DFT results

D1a WNi4
functional: LDA
formation energy from the elements: -0.2 eV per atom

Hf6PdGa2 (P-62m, hexagonal)
functional: r2SCAN
formation energy from the elements: -0.5 eV per atom

Hf2TiSe3Te3 (P3m1)
functional: HSE06
remark: doubtful: it includes the strain energy of another functional's geometry
formation energy from the elements: -1.2 eV per atom

C15 TaCo2 (Fd-3m, cubic)
functional: HSE06
remark: doubtful
formation energy from the elements: -0.1 eV per atom

Pb3Sn2MgS6 (C2/m)
functional: PBEsol
formation energy from the elements: -0.7 eV per atom

Pb4GeTe5 (R-3m, rhombohedral)
functional: PBEsol
formation energy from the elements: -0.3 eV per atom

TlRhSe2 (R-3m, rhombohedral)
functional: LDA
remark: doubtful: it includes the strain energy of another functional's geometry
formation energy from the elements: -0.4 eV per atom

Sn6GeSi5 (P3m1, trigonal)
functional: PET-OMat-S (machine-learned potential)
formation energy from the elements: 0.1 eV per atom

Nb2Sn3Pb (Fdd2)
functional: rMS-RPBEl
remark: doubtful: it includes the strain energy of another functional's geometry
formation energy from the elements: -0.1 eV per atom

C5H7I2N5 (Pnma, orthorhombic)
functional: rVV10
formation energy from the elements: -0.2 eV per atom

SrCd2Br6 (C2/m)
functional: LDA
formation energy from the elements: -1.6 eV per atom

Fe2MnNi4 (Imm2, orthorhombic)
functional: r2SCAN
remark: doubtful: it relaxed to a cell whose proportions differ from the given one's by over 8%
formation energy from the elements: 0.0 eV per atom

NbIrAgAl (P4_2/mmc, tetragonal)
functional: OFR2
formation energy from the elements: -0.2 eV per atom

Hf2Mo3 (R-3m, rhombohedral)
functional: LDA
formation energy from the elements: -0.1 eV per atom

Ca2LaYAl4Si4 (C2/m, monoclinic)
functional: HSE06
formation energy from the elements: -0.5 eV per atom

HfNbN (P4/nmm, tetragonal)
functional: PBEsol
formation energy from the elements: -1.2 eV per atom

RhRu7 (Fm-3m, cubic)
functional: MS0
formation energy from the elements: 0.1 eV per atom

Hf3ZrO2Te2 (P3m1, trigonal)
functional: rSCAN
remark: doubtful: it includes the strain energy of another functional's geometry
formation energy from the elements: -1.4 eV per atom

Pd4Ag2ZnCd (P4/mmm)
functional: rMS-RPBEl
formation energy from the elements: -0.3 eV per atom

NbTi2Te6 (C2/m, monoclinic)
functional: rev-vdW-DF2
remark: doubtful: it includes the strain energy of another functional's geometry
formation energy from the elements: -0.6 eV per atom

MgSn2Br6 (C2/m, monoclinic)
functional: r2SCAN+rVV10
formation energy from the elements: -1.3 eV per atom

MnGa2S2Se2 (P1, triclinic)
functional: r2SCAN
formation energy from the elements: -0.9 eV per atom

InGa4P3Sb2 (Imm2, orthorhombic)
functional: LDA
remark: doubtful: it includes the strain energy of another functional's geometry
formation energy from the elements: -0.2 eV per atom

Ce2S2Te (I4/mmm)
functional: HSE06
remark: doubtful: it includes the strain energy of another functional's geometry
formation energy from the elements: -2.2 eV per atom

YAsS (Pnma)
functional: PET-OMAD-S (machine-learned potential)
formation energy from the elements: -1.7 eV per atom

In5AlP4Sb2 (Cm, monoclinic)
functional: optPBE-vdW
formation energy from the elements: -0.2 eV per atom

Cd3SeTe2 (P-3m1, trigonal)
functional: rev-vdW-DF2
formation energy from the elements: -0.3 eV per atom

CsRb2CdF5 (Immm, orthorhombic)
functional: LDA
formation energy from the elements: -2.7 eV per atom

Ti4Ir2Si3Ge (Imma, orthorhombic)
functional: r2SCAN+SOC
remark: doubtful: it includes the strain energy of another functional's geometry
formation energy from the elements: -0.9 eV per atom

Fe7Ni2 (P-31m)
functional: HSE06
formation energy from the elements: 0.0 eV per atom

CaZnSb2 (I4/mmm)
functional: HSE06
remark: doubtful: it includes the strain energy of another functional's geometry
formation energy from the elements: -0.6 eV per atom

Nb3Mo2WC2N4 (Cm)
functional: MACE-MPA-0 (machine-learned potential)
formation energy from the elements: -0.5 eV per atom